Simulation summary

trigonal CsTlZn2Sb2(11-20) surface in P-3m1, 11.3 Å film; DFT-PBEsol; electron affinity 3.2 eV
trigonal Cs2SnCl6(10-10) surface in P-3m1, 6.2 Å film; DFT-HSE06; electron affinity 2.8 eV
trigonal MgPb2Se3(10-10) surface in P-3m1, 10.8 Å film; optB86b-vdW; electron affinity 3.9 eV
Na5Cl4Br in C2/m, (110) surface, 3.8 Å film; DFT-r2SCAN; electron affinity 1.9 eV